First-principles data

| Formula | Space group | Method | Remark | Total magnetic moment per atom [μB/atom] |
|---|---|---|---|---|
| orthorhombic SrGeSe2 | Pmc21, #26 | r2SCAN+rVV10 | - | 0.0 |
| HBr phase III | Cmc21, #36 | optB86b-vdW | - | 0.0 |
| rhombohedral CoRu2S4 | R3m, #160 | r2SCAN | the magnetic order is undecided | 0.0 |
| Ac2GeO5 | Pnma | r2SCAN | - | 0.0 |
| monoclinic Sc2GeO5 | P21/c, #14 | r2SCAN | - | 0.0 |
| trigonal HgGeTeO6 | P312, #149 | r2SCAN | - | 0.0 |
| Ca3Bi4 | Cmcm | r2SCAN+rVV10 | - | 0.0 |
| tetragonal AlMo2O6 | P42/mnm, #136 | HSE06 | - | 0.0 |
| Sc3RhO | Cmcm | r2SCAN | - | 0.0 |
| monoclinic CaSnGeO5 | C2/c, #15 | r2SCAN | - | 0.0 |
| orthorhombic SrTeO4 | Pbcn, #60 | HSE06 | - | 0.0 |
| Li2MgCdP2 | I-42d | r2SCAN | - | 0.0 |
| tetragonal Sc3InS6 | I41/amd, #141 | r2SCAN | - | 0.0 |
| monoclinic Hg2Ge2Sb3P | C2, #5 | r2SCAN+rVV10 | - | 0.0 |
| tetragonal TbAu2Si2 | I4/mmm, #139 | r2SCAN | 4f moments left out | 0.0 |
| tetragonal SrCd4O5 | I4/m, #87 | r2SCAN | - | 0.0 |
| monoclinic Ti(SeO3)2 | P21/c, #14 | r2SCAN | - | 0.0 |
| orthorhombic CdSiN2 | Pna21, #33 | r2SCAN+D4 | - | 0.0 |
| Ca6SnO8 | Fm-3m | r2SCANh | - | 0.0 |
| orthorhombic LuAlO3 | Pnma, #62 | HSE06 | - | 0.0 |
| tetragonal Hg8Bi | I4/mmm, #139 | r2SCAN+rVV10 | - | 0.0 |
| orthorhombic Sc3Ir | Pnma, #62 | r2SCAN | - | 0.0 |
| Pd7Ge | Fm-3m | r2SCAN | - | 0.0 |
| cubic ZrZn | Pm-3m, #221 | r2SCAN | - | 0.0 |
| tetragonal Fe3CoAl4 | P4/mmm, #123 | r2SCAN | - | 0.0 |
| orthorhombic Th4CdGa3 | Imm2, #44 | r2SCAN | - | 0.2 |
| tetragonal Mg2FeIr5B2 | P4/mbm, #127 | r2SCAN | - | 0.0 |
| hexagonal Hf2S | P63/mmc, #194 | r2SCAN | - | 0.0 |
| tetragonal YFeSi | P4/nmm, #129 | revTPSS | - | 0.0 |
| tetragonal Ga2BiAs | I-42d, #122 | r2SCAN+rVV10 | - | 0.0 |
| monoclinic CuHgInTe3 | Cm, #8 | r2SCAN | - | 0.0 |
| NaCaBe2(BO3)2F | Cc | r2SCANh | - | 0.0 |